{"formula": "SnPt₅", "sg": "C2/m", "case": "(100) face, d_slab = 12.5 Å", "xc": "r²SCAN", "work function [eV]": 5.0}
{"formula": "Ru₃TaGe₂", "case": "(101) slab, thickness ≈ 11 Å, indices referred to the ordered cell, Pt substituted for the outermost Ru", "xc": "optB88-vdW", "work function [eV]": 5.2}
{"formula": "Ni₄CoSc₅", "sg": "P4/mmm", "case": "(110) face, d_slab = 6.6 Å", "xc": "PBEsol", "work function [eV]": 3.7}
{"formula": "TaGeSb", "case": "(100) film, about 7 Å thick (on the ordered crystal's own axes), with Nb for the outermost Ta", "xc": "r²SCAN", "work function [eV]": 4.3}